bixbyite In2O3 in Ia-3, Ir on In's site, S6-symmetric In site, charge +1, 1 unpaired electron, no free-carrier scattering, 1e20 defects/cm³
functional: r2SCAN + T-matrix and Boltzmann transport
remark: this method missed its lab check on dopants that give free carriers; the defect's scattering is probably a little low; leaves out scattering by the defect's spin or reorientation
phonon thermal conductivity k$_{ph}$ at room temperature for a Casimir length of 20 nm: 3.65 W/m-K
phonon thermal conductivity k$_{ph}$ at room temperature for a Casimir length of 100 nm: 6.07 W/m-K
phonon thermal conductivity k$_{ph}$ at room temperature for a Casimir length of 1000 nm: 10.2 W/m-K